Cs2W3O9(TeO3) [P63] was studied in DFT-HSE06, where its computed band gap equals 4.09 eV. Ti4GaAs [P4/mcc] was studied in DFT-r2SCAN, where its average partial charge on titanium by Bader partitioning equals 0.76 e, its average partial charge on gallium by Bader partitioning equals -1.53 e and its average partial charge on arsenic by Bader partitioning equals -1.53 e.